According to optB88-vdW, 2H-NbSe₂ (+4.5% uniaxial strain along [1-100]) has a density of states N(E) averaged over approximately E_F ± 0.2 eV of 1.012 states/eV per atom, a strain energy E_s of 16.32 meV per atom and a σ_uniaxial (tensile > 0) of 5.076 GPa. According to HSE06, Pd₂CaSiP (space group I4mm) (+1% uniaxial strain along [100]) has a calculated bandgap of 0.0 eV.